DFT results

| Crystal | Symmetry | System | Theory | Remark | Formation energy from the elements [eV per atom] | lab value |
|---|---|---|---|---|---|---|
| Sr3MnIrO6 | R-3c | - | PBE+U | - | -2.48 | - |
| FePt₂Co | P4/mmm | - | PET-OMat-S (machine-learned potential) | - | -0.19 | - |
| CdHgZn₆S₈ | P3m1 | - | PET-MAD-S 1.6 (machine-learned potential) | - | -0.87 | - |
| spinel ZnFe2O4 | Fd-3m | spins ferromagnetic | GGA-PBEsol | - | -1.27 | ZnFe2O4 (Fd-3m): formation enthalpy = -1171.6 kJ/mol (298 K) |
| SnGe₂S₂O₄ | P1 | - | SevenNet-l3i5 (machine-learned potential) | - | -1.10 | - |
| ordered Sn₀.₂₅Ge₀.₁₂₅Si₀.₆₂₅ | P4̄2m | - | DFT-LDA | doubtful: it includes the strain energy of another functional's geometry | 0.11 | - |
| RbKMnF4 | I4mm | - | DFT-LDA | doubtful: it includes the strain energy of another functional's geometry | -2.75 | - |
| ordered Ta₀.₇₅Nb₀.₂₅C | Pm3̄m | - | DFT-LDA | doubtful: it includes the strain energy of another functional's geometry | -0.64 | - |